Calculated properties

formula & space group & case & method & remark & result \\
\hline
CoSi & P2$_1$3, no. 198 & substrate-free layer, 0.76 nm thick, parallel to the (111) plane, 12 atomic layers, inequivalent faces, top face Co-terminated and cut 0.71 Å above the next Si layer, ordered Cl overlayer of 3 atoms/nm² on the top face, T = 300 K, transport along [1$\bar{2}$1] & PBEsol on rescaled r²SCAN geometries & not checked against measurements; functionals differ widely on its moments & ballistic conductance per width 2.61 G₀/nm; ballistic conductance per cross-sectional area 0.266 ×10¹⁵ S/m²; ratio to the bulk's ballistic conductance per area 3.47; ratio to the bulk's conductivity (at the same constant relaxation time) 1.95; share of the ballistic conductance in the majority spin channel 30 %; ratio to the clean film's ballistic conductance (along the same crystal direction) 0.936 \\
2H-WSe$_2$ (P63/mmc) containing 2.0×10²¹ cm⁻³ substitutional Te_Se defects (6.25% of Se sites) & - & bulk layered compound, periodic impurities in the neutral charge state, lattice vectors from r2SCAN+rVV10 before doping, SOC off & HSE06 on r²SCAN+rVV10 geometries & this method missed its lab check & calculated change in the band gap on doping (between the host-like band edges) -0.061 eV \\
wurtzite BeO & P63mc & Cd on Be's site, with the pure elements as reservoirs & rev-vdW-DF2 with HSE06 band edges & not converged with the cell's size; not checked against measurements & formation energy with Fermi level in mid gap 6.80 eV; most stable charge with Fermi level in mid gap 0.00 e \\
monoclinic HfO$_2$ & P2$_1$/c, no. 14 & pair made of a Zr-on-Hf substitution and an interstitial Cu atom, charge 0, spin 1/2, about C1 symmetry, nucleus: Zr with 7 O at 2.10 to 2.32 Å and 1 Cu at 2.55 Å, part of the defect and with the most spin & PBEsol on HSE06 geometries & hardly checked against measurements for such a metal; this charge is never the stable one; much of the isotropic part may be the PAW potential's error; the isotropic part is numerically unsure by about 3 MHz; the orbital term is left out, and may be large; the isotropic part lacks core polarization & isotropic ⁹¹Zr hyperfine coupling a 2.62 MHz \\
amorphous In-Zn oxide (In:Zn = 1:2) & - & O atom (bonded to 2 In and 2 Zn; to 2 In and 1 Zn without the defect; 3.84 Å from the defect) at interstitial H (charge -1; as a hydroxyl; nearest metals Zn at 2.3 Å, Zn at 2.4 Å, In at 2.8 Å, Zn at 3.0 Å and In at 3.0 Å) & HSE06 on r²SCAN geometries & such values missed their lab check; a learned potential made the glass; it may ionize in a larger cell; metals trap two of the electrons, and in HSE06 such forms are almost never as stable as charge +1 & quadrupole coupling C_Q of ¹⁷O 2.36 MHz \\
clean 2×1-reconstructed Si(001) & - & reaction Si3H8(g) → SiH(SiH3)2* + H* (dissociative adsorption) at facing atoms of two dimer rows (bare Si and bare Si), 2.36 nm² surface cell & rev-vdW-DF2//r²SCAN+rVV10 & not checked against measurements; a state with two lone dangling bonds may have a lower, spin-polarized form & reaction energy (from the separated reactants to the product) -2.09 eV \\
reaction Si2Cl6* → SiCl2SiCl3* + Cl* on Si-terminated C54-TiSi2(111) precovered with 3.3 (Cp) per nm² & - & 1.82 nm² surface supercell & r²SCAN+rVV10//rev-vdW-DF2 & the same calculation in rev-vdW-DF2 missed its lab check on clean surfaces' barriers; the barrier may be too high, as the path starts above the reactants' lowest state; the barrier may be too low, as DFT didn't follow the whole path & activation barrier from the adsorbed reactant 1.70 eV; energy of the transition state relative to the gas-phase reactant 1.12 eV \\
(101) face of α-cristobalite SiO$_2$ with 4.9 OCH$_3$ per square nanometre & - & one impact of a neutral 50 eV Ar atom, incident along the normal, on a line that passes 2.00 Å from H 1.9 Å above the top and 1.51 Å from H 0.6 Å above the top, slab at 0 K, at the moment of the greatest force on the projectile & PBEsol on r²SCAN geometries & not checked against measurements; one trajectory, not a mean & potential energy (relative to the slab at rest and the projectile far away) 26.11 eV \\